Simulation summary

| Formula | Space group | Method | Volume per atom [Å³ per atom] |
|---|---|---|---|
| WAu | Pm-3m | DFT-LDA | 16.1 |
| Ti2Mo5 | C2/m | EAM (force field) | 16.0 |
| PbB₂O₄ | Cccm, #66 | DFT (PBEsol) | 11.1 |
| CsBiCl₆ | R3̄m, #166 | DFT (r2SCAN) | 34.7 |